First-principles data

When monoclinic Ti₂Pd₃Al [P2/m] is calculated with DFT (r2SCAN), the saturation magnetisation μ_0M_s is 0.21 T and the spin polarisation P(E_F) is 14 %.

When P63/mmc Hf2S(0001) on R-3m B(10-11) is calculated with r2SCAN+rVV10 (remark: this method failed a lab check: work of separation), the work of separation per unit area is 4.27 J m-2.

When FrGdSe2 [R-3m] is calculated with r2SCAN with spin–orbit coupling, the Gd orbital moment for magnetization along [0.18 0.35 1] is 0.020 μ_B and the Gd orbital moment for magnetization along the a axis is 0.018 μ_B.

We ran hybrid DFT (HSE06) on an interstitial gold atom in HfSiO₄ glass (avg. over sites) (remark: this method missed its lab check; a learned potential made the glass; only 3 of 6 sites gave a value; often inside a band) and found that its unrelaxed charge transition level from E_VBM, +2 → +3 in the +2 geometry is -0.82 eV and its vertical trap depth below the conduction band edge for q = +2 → +3 is 6.81 eV.

We ran r2SCAN+rVV10 with HSE06 band edges on a perovskite lanthanum lutetium oxide (100)/tetragonal PZT 50/50 (100) [perovskite (110)] heterostructure and found that its valence-band offset (LaLuO₃ minus Pb₂ZrTiO₆) is -0.70 eV and its conduction-band offset (LaLuO₃ minus Pb₂ZrTiO₆) is 2.68 eV.

When Ba6Ge2N [P21/c] is calculated with DFT (r2SCAN), the number of electrons in occupied 2p states per N atom is 4.7 and the band center ε_2p − E_VBM of occupied N states is -1.73 eV.

We ran r2SCAN+rVV10 with HSE06 band edges on P-421m BaS3(100) on C2/m BiSe2(10-1) and found that its valence-band offset (BaS₃ minus BiSe₂) is -1.19 eV and its conduction-band offset (BaS₃ minus BiSe₂) is 0.56 eV.

We ran r2SCAN with spin–orbit coupling on orthorhombic TiNiRhPt [Pmmm] and found that its Rh orbital moment for magnetization along the b axis is 0.019 μ_B and its Pt orbital moment for magnetization along the b axis is 0.025 μ_B.

When monoclinic Sr₂Pd₆AuSb [C2/m] is calculated with DFT (r2SCAN), the modulus of the gold nuclear quadrupole coupling e²Qq/h is 496 MHz and the highest NQR transition frequency for Au is 250 MHz.

We ran DFT (r2SCAN) on tetragonal Ba₂Ag₄Sn₃Bi [P4̄m2] and found that its A_U is 0.18.

When monoclinic K₂Pb₂TeS₂ [C2/m] is calculated with r2SCAN+rVV10 shifted to the HSE06 gap, the direct absorption coefficient at 589 nm is 5.6 per μm.

When the Mössbauer signal from 197Au nuclei in tetragonal Ag₃Au₄Ge [I4/mmm] is calculated with DFT (r2SCAN), the Au quadrupole splitting is -0.75 mm/s, the EFG tensor eigenvalue V_zz for Au is -6.21 ×10²¹ V/m² and the EFG asymmetry parameter η at the Au site is 0.96.

When a manganese substitutional on germanium in tetragonal BeGeN₂ [I4̄2d] (assuming phase equilibrium with the bulk decomposition products) is calculated with r2SCAN with HSE06 band edges, the E_form at the VBM (q = +3) is 0.35 eV, the E_form at the VBM (q = +2) is -0.11 eV and the E_form at the VBM (q = +1) is -0.17 eV.

When a tetragonal lead chlorofluoride (001)/silicon carbide (110) [F4̄3m] heterostructure is calculated with r2SCAN+rVV10 with HSE06 band edges (remark: this method missed its lab check), the conduction-band offset (PbClF minus SiC) is 0.22 eV.

When orthorhombic LaYPt₂Ge₄ [Immm] is calculated with DFT (r2SCAN), the EFG tensor eigenvalue V_zz for Pt is -7.24 ×10²¹ V/m² and the EFG asymmetry parameter η at the Pt site is 0.73.

We ran DFT (r2SCAN) on orthorhombic Zr₄PdAu [Cmmm] and found that its EFG tensor eigenvalue V_zz for Au is -19.7 ×10²¹ V/m² and its EFG asymmetry parameter η at the Au site is 0.08.

We ran DFT (r2SCAN) on the Mössbauer signal from 197Au nuclei in hexagonal LaPdAuSn [P6̄m2] and found that its Au quadrupole splitting is -0.83 mm/s, its EFG tensor eigenvalue V_zz for Au is -7.85 ×10²¹ V/m² and its EFG asymmetry parameter η at the Au site is 0.00.

We ran hybrid DFT (HSE06) on rhombohedral CaBiF₆ [R3̄] and found that its calculated minimum direct band gap is 1.63 eV and its calculated fundamental gap including spin–orbit effects is 1.54 eV.

We ran DFT (r2SCAN) on NbPd4Au [C2/m] and found that its EFG tensor eigenvalue V_zz for Au is 16.2 ×10²¹ V/m² and its EFG asymmetry parameter η at the Au site is 0.44.

When orthorhombic RaPbSi₂O₆ [Cmcm] (300 K) is calculated with DFT (r2SCAN), the median lifetime of the phonons responsible for heat conduction along the easiest heat-flow direction is 1.0 ps.

We ran DFT (r2SCAN) on CaAl2SiO4(OH)4 [I41/a] (at 300 K) and found that its phonon thermal conductivity in the c direction inside one 100 nm grain is 3.5 W/m·K.

We ran r2SCAN+rVV10 on a film of orthorhombic BaAu₂P₄(001) on tetragonal zirconia(100) and found that its work of separation per unit area is 0.85 J m-2, its shortest interfacial contact distance is 2.61 Å and its interface dipole Δ is -0.94 eV.

When monoclinic Ta₆Nb₃Au [P2₁/m] is calculated with DFT (r2SCAN), the EFG tensor eigenvalue V_zz for Au is 6.60 ×10²¹ V/m², the EFG asymmetry parameter η at the Au site is 0.04, the modulus of the gold nuclear quadrupole coupling e²Qq/h is 87.3 MHz and the highest NQR transition frequency for Au is 43.6 MHz.

When monoclinic Pt₂Cu₃Zn₈ [C2/m] is calculated with DFT (r2SCAN), the EFG tensor eigenvalue V_zz for Pt is 24.7 ×10²¹ V/m² and the EFG asymmetry parameter η at the Pt site is 0.37.

We ran DFT (r2SCAN) on TiTaMoCo [F-43m] and found that its spin-wave bandwidth is 296 meV and its maximum magnon velocity is 68 km s⁻¹.

When tetragonal La₂AuZn₄Ge₃ [P4̄m2] is calculated with DFT (r2SCAN), the EFG tensor eigenvalue V_zz for Au is -25.7 ×10²¹ V/m² and the EFG asymmetry parameter η at the Au site is 0.00.

We ran r2SCAN+rVV10 on tetragonal Pb₄HgSe₅ [I4/mmm] and found that its EFG tensor eigenvalue V_zz for Hg is -14.8 ×10²¹ V/m², its EFG asymmetry parameter η at the Hg site is 0.00, its modulus of the mercury nuclear quadrupole coupling e²Qq/h is 139 MHz and its highest NQR transition frequency for Hg is 69.3 MHz.

We ran r2SCAN with spin–orbit coupling on tetragonal Mn₄Ni₁₅Ge [P4/mmm] and found that its magnetocrystalline anisotropy coefficient is -0.014 MJ/m³ and its magnetic anisotropy energy (MAE) is -0.0011 meV per magnetic atom.

We ran DFT (r2SCAN) on the Mössbauer signal from 193Ir nuclei in monoclinic Sc₄IrPt₅ [C2/m] and found that its Ir quadrupole splitting is -4.12 mm/s, its EFG tensor eigenvalue V_zz for Ir is -26.6 ×10²¹ V/m² and its EFG asymmetry parameter η at the Ir site is 0.14.

We ran DFT (r2SCAN) on the Mössbauer signal from 193Ir nuclei in tetragonal NiIr₄ZnGa₂ [P4/mmm] and found that its Ir quadrupole splitting is 0.29 mm/s, its EFG tensor eigenvalue V_zz for Ir is 1.89 ×10²¹ V/m² and its EFG asymmetry parameter η at the Ir site is 0.21.

When SrCa8Mg2 [C2/m] is calculated with DFT (r2SCAN), the N(E_F) is 0.80 per eV per atom and the unrenormalized Sommerfeld coefficient γ_0 is 20.7 mJ/(mol K²).

We ran r2SCAN+rVV10 with HSE06 band edges on a bcc chromium(110) contact to half-Heusler ZrCoBi(110) (remark: this method failed a lab check: a barrier's change between two metals on one substrate) and found that its Schottky barrier Φ_n is 0.36 eV.